Formula, Space group, System, Theory, Calculated band gap [eV]
TiNbSi₄, "C2/m, #12", "(100) facet, 13.6-Å-thick slab", HSE06, 0.00